First-principles data

| compound | symmetry | case | theory | result |
|---|---|---|---|---|
| strontium zinc gallium germanide Sr2Zn3Ga4Ge | P-4m2, tetragonal | neutral Sr antisite on the Zn site (4-fold site), 30-atom cell | DFT (r2SCAN) | density of electronic states g(E) within roughly 0.4 eV on either side of the Fermi level 0.286 states/eV per atom |
| SrAuCuGe2 | I-4m2 | (100) surface, 8.7 Å film | HSEsol | work function φ 4.07 eV |
| MgZn7S7Se | P3m1 | As substituting for S (site 6 of 7), 1 in 21 | r²SCAN+D3(BJ)-ATM | substitution energy 2.90 eV |
| Ge2BiSbSe5 | Cm | - | DFT (r2SCAN) | ρ 5.834 g/cm3; average distance from each atom to its closest neighbor 2.620 Å; a-axis length 12.85 Å; unit-cell parameter b 5.754 Å; c-axis lattice parameter 9.021 Å; conventional unit cell angle β 132.0 degrees |